Within r2SCAN+rVV10, the band of the bend of OH bonded to Si (mixed with the Si-O stretch of OH bonded to Si; the lower in wavenumber of 2 such; one mode per cell) at the reacting site after the step O-H* + SiMe3(OMe) → O-SiMe2(OMe)* + CH4 on hydroxylated α-cristobalite SiO$_2$(101) (single silanols, 4.9 OH/nm²) (1.6 nm² surface cell) (remark: not checked against measurements; the product may have lower forms) is found to have an infrared intensity (per cell, field normal to the surface) of 99 km/mol.
the decomposition of SiF$_2$N(CH$_3$)$_2$* into SiFN(CH$_3$)$_2$* and F* over Si/Ti-terminated TiSi$_2$(131) in the C54 phase (lattice constants ordered a < b < c) was studied in r2SCAN+rVV10//rev-vdW-DF2 (remark: the same calculation in rev-vdW-DF2 missed its lab check), where its activation barrier from the adsorbed reactant equals 0.12 eV.
The reaction Si-O + HF → Si-F + H-O of one molecule with one Si-O bond in glassy Na$_2$Si$_2$O$_5$ (single typical site: bond length 1.67 Å, Si under attack with 4 O neighbors, departing O with 2 Si neighbors and a bond angle of 128°) was studied in transition-state theory on r2SCAN+rVV10 (remark: not checked against measurements; a learned potential made the glass; other bonds change too; may be several orders of magnitude too high; the search is unsure in glasses with a metal; the highest of 2 saddles; rough, as the saddle's unstable mode wasn't resolved; no tunnelling or back reaction), where its log10 of the rate per bond in s⁻¹ (in equilibrium with the gas at 1 bar, 25 °C) equals -15.7.
the surface step Si$_3$H$_8$* → SiH$_3$SiHSiH$_3$* + H* on the Ni termination of δ-Ni$_2$Si(100) (cell axes b < a < c) covered beforehand with 5.7 CO per nm² (supercell area of 1.05 nm²) was studied in harmonic transition-state theory on RPBE//rev-vdW-DF2, where its log10 of the reaction probability per collision from the gas (300 °C, if the layer doesn't block it) equals -9.5.